Q: What does r2SCAN give for Mg₃ZnS₄ in I4̄2m, No. 121?
A: The stabilisation energy of the self-trapped hole relative to the delocalised hole is 0.01 eV and the self-trapped hole level depth is 0.66 eV.

Task: estimate the r²SCAN+rVV10, against HSE06's band edges result for a Ni atom occupying a Cu lattice site (Ni_Cu) in CuMg₃AlTe₅ in C222, No. 21.
Answer: deepest defect level measured from the nearest band edge 0.68 eV, position of the defect's donor level below E_CBM 1.79 eV, acceptor transition level relative to the valence band maximum 1.91 eV, classical barrier for nonradiative carrier capture 4.14 eV and acceptor PL peak energy 1.63 eV

Task: estimate the r2SCAN result for Sc₂TiCO₂ in P6₃/mmc, No. 194.
Answer: shear elastic modulus 137 GPa and elastic modulus (E) 333 GPa

Q: What does r²SCAN+U+rVV10 give for Ni₄(NO₂)(NO₃)₇ in P1, No. 1?
A: The compression modulus is 44 GPa.

Q: What does HSEsol give for HfZr₃Sn₄O₁₂ in P1, No. 1?
A: The calculated energy band gap is 2.5 eV.

Task: estimate the r²SCAN+U result for NiCr₂O₇ in P1̄, No. 2.
Answer: volume per atom 16 Å3/atom

Task: estimate the PBEsol, at the ground state's structure result for Sr₃(BO₃)₂ in R3̄c, No. 167.
Answer: estimated E_C − E_5d(Ce³⁺) 0.91 eV

Q: What does r²SCAN+rVV10 give for the (120) facet of NaTaN₂ in Pna2₁, No. 33?
A: The IP is 4.5 eV.

Task: estimate the r²SCAN+rVV10 result for Rb₂NiAl₄Si₂ in I4/mmm, No. 139.
Answer: formation energy per atom -0.2 eV per atom

Task: estimate the r2SCAN result for InHf₃N₂ in P6₃/mmc, No. 194.
Answer: density ρ 12.53 g/cc, cohesive energy per atom 6.55 eV per atom and DOS(E_F) 0.391 per eV per atom

Task: estimate the r²SCAN0 result for Mg₁₆HfSi₇O₃₂ in P4̄3m, No. 215.
Answer: volume per atom 9 Å3/atom

Q: What does r2SCAN give for Ir₃Sb₃Te₈ in Cmcm, No. 63?
A: The magnetic moment is 0.0 μ_B/atom.

Q: What does r2SCAN give for NbMo₂Si₆ in C222, No. 21?
A: The formation energy per atom is -0.5 eV per atom.

Q: What does r²SCAN+rVV10 give for Rb₂BaMo₂O₈ in R3̄m, No. 166?
A: The volume per atom is 18 Å3/atom.

Q: What does r2SCAN give for ScMg₁₇Ge₉ in I4̄m2, No. 119?
A: The formation energy per atom is -0.4 eV per atom.

Task: estimate the r2SCAN result for Ba₃Sc₂Te₂O₁₂ in Pn3̄m, No. 224.
Answer: formation energy per atom -2.6 eV per atom

Q: What does r2SCAN give for the (0001) facet of LiB₃N in P3̄m1, No. 164?
A: The IP is 2.7 eV.

Q: What does r2SCAN give for the (191) surface of Hf2Ru5Ga2 in Cmcm?
A: The molecular N₂ adsorption energy (DFT, r2SCAN) is -1.53 eV.

Q: What does r2SCAN give for the (101) facet of KNaLa₂V₂O₈ in P4mm, No. 99?
A: The surface energy σ is 1.0 J/m².

Task: estimate the r²SCAN+rVV10 result for the (102) surface of Cu3Al in Pmmn.
Answer: surface energy σ 1.9 J/m²

Task: estimate the r2SCAN result for Sr3LaCu2O8 in Amm2.
Answer: formation energy per atom -2.3 eV per atom

Q: What does r²SCAN+U give for Cr₅IrTa₆O₂₄ in P2/m, No. 10?
A: The shear elastic modulus is 107 GPa and the elastic modulus (E) is 279 GPa.

Task: estimate the r2SCAN result for FeNiSb₆ in C2/m, No. 12.
Answer: shear elastic modulus 61 GPa and elastic modulus (E) 148 GPa

Task: estimate the r²SCAN+rVV10 result for La₄Bi₂O in I4/mmm, No. 139.
Answer: maximum local magnetic moment 0.28 μB and saturation magnetization 0.17 T

Q: What does r2SCAN give for KCuTiSe₂S in Cmcm, No. 63?
A: The magnetic moment is 0.0 μ_B/atom.

Q: What does r²SCAN+rVV10 give for LiMg₂AsI₂ in P3̄m1, No. 164?
A: The compression modulus is 35 GPa.

Q: What does r²SCAN+U give for the (010) facet of Ni₇V₁₆O₄₈ in P1̄, No. 2 (on: anion)?
A: The H adsorption energy at an anion site is -2.72 eV.

Task: estimate the r²SCAN+rVV10 result for the (201̄) facet of Rb₂HgI₂Cl₂ in P2₁/m, No. 11.
Answer: surface energy σ 0.2 J/m²

Q: What does r2SCAN give for interstitial H (Hᵢ) in HfCu₂Si₂ in Cmcm, No. 63?
A: The binding energy (BE) of one additional H atom is -0.40 eV, the volume change on inserting one H atom is 2.4 Å3 and the change in the cell's net magnetic moment due to a single hydrogen interstitial is 0.00 μB.

Q: What does r²SCAN+rVV10 give for TlCuSc₂SeS₃ in P2/m, No. 10?
A: The calculated direct band gap is 1.04 eV.

Task: estimate the r²SCAN+rVV10 result for Na₆Ag₄Mg₅Si₅O₂₀ in Pc, No. 7.
Answer: compression modulus 92 GPa

Task: estimate the r2SCAN result for NiBe₃ in Pm3̄m, No. 221.
Answer: density ρ 4.24 g/cc, formation energy with respect to competing phases 39 meV per atom, cohesive energy per atom 4.27 eV per atom and DOS(E_F) 0.30 per eV per atom